crystal, space group, system, observed, functional, remark, work function Φ [eV]
GeSiW, Pmmn, "(010) surface plane, 4.0 Å thick layer", -, DFT (PBE), -, 4.51
hcp Ag, P6_3/mmc, "(0001) surface plane, 7.2 Å thick layer", Ag (Fm-3m): work function = 4.5 eV (value at 0 K), WC, -, 4.63
Al6FeMo, C2/m, "(010) surface plane, 3.6 Å thick layer", -, DFT (PBEsol), doubtful, 3.94
HfZrN2, P4/mmm, "(110) surface, 4.6 Å film", -, DFT (PBE), -, 2.83